{"compound": "monoclinic N3Ta2V4", "space_group": "C2/m", "method": "vdW-DF3-opt1", "formation enthalpy [eV atom⁻¹]": -1.10}
{"compound": "tetragonal Hf2InMo", "space_group": "P4/mmm", "system": "under 2 GPa pressure", "method": "r²SCAN", "a-axis length [angstrom]": 3.436, "lattice constant c [angstrom]": 6.659, "mass density [g/cm3]": 11.99, "average distance from each atom to its closest neighbor [angstrom]": 2.902, "shortest bond length from Mo to its first coordination sphere [angstrom]": 2.855, "distance from Mo to its farthest first-shell neighbor [angstrom]": 2.855}
{"compound": "tetragonal ordered Mg0.5Cd0.5GeP2", "space_group": "I-4", "method": "GGA-PBEsol", "formation enthalpy [eV atom⁻¹]": -0.19}
{"compound": "hexagonal BaGaPd", "space_group": "P-6m2", "method": "r²SCAN", "density of electronic states g(E) within roughly 0.2 eV on either side of the Fermi level [states/eV per atom]": 0.818, "Fermi velocity averaged over the Fermi surface [10⁵ m/s]": 4.167, "ħω_p (directional average) [eV]": 4.455, "ωp (basal plane) [eV]": 4.898, "Drude plasma frequency for light polarized along c [eV]": 3.401, "orientation-averaged ρλ product [10⁻¹⁶ Ω m²]": 15.25}
{"compound": "triclinic Hf2SSe4SnTe", "space_group": "P1", "method": "rVV10", "mass density [g/cm3]": 6.451, "average distance from each atom to its closest neighbor [angstrom]": 2.666, "a-axis length [angstrom]": 6.066, "lattice parameter b [angstrom]": 6.687, "lattice constant c [angstrom]": 6.901, "average distance from Se to its 3 nearest neighbors [angstrom]": 2.761}
{"compound": "monoclinic Pt3S8Sn", "space_group": "C2/m", "method": "r²SCAN+D3(BJ)", "remark": "without LO-TO splitting", "top zone-centre optical mode [cm^-1]": 356}
{"compound": "cubic CaScZn4", "space_group": "F-43m", "method": "r²SCAN", "mass density [g/cm3]": 5.367, "average distance from each atom to its closest neighbor [angstrom]": 2.806, "a-axis length [angstrom]": 7.541, "average distance from the Sc site to its 16 nearest neighbors [angstrom]": 3.160}
{"compound": "orthorhombic AgSnSr", "space_group": "Imm2", "method": "LDA (VWN)", "density of electronic states g(E) within roughly 0.2 eV on either side of the Fermi level [states/eV per atom]": 0.392}
{"compound": "monoclinic Mg3S2SeTe3Zn3", "space_group": "Cm", "system": "+2% axial strain in the [010] direction", "method": "r²SCAN", "a-axis length [angstrom]": 18.01, "lattice parameter b [angstrom]": 4.292, "lattice constant c [angstrom]": 8.491, "mass density [g/cm3]": 4.139, "average distance from each atom to its closest neighbor [angstrom]": 2.503, "shortest bond length from Mg to its first coordination sphere [angstrom]": 2.500}
{"compound": "rhombohedral B2CaHfO6", "space_group": "R-3c", "method": "GGA-PBEsol", "cell volume per atom [Å^3/atom]": 11.3}
{"compound": "A15 Ta3Si", "space_group": "Pm-3n", "method": "r²SCAN+D3(BJ)-ATM+SOC", "density of electronic states g(E) within roughly 0.4 eV on either side of the Fermi level [states/eV per atom]": 0.870}
{"compound": "tetragonal BeOsPb", "space_group": "I4mm", "method": "LDA", "cell volume per atom [Å^3/atom]": 15.2}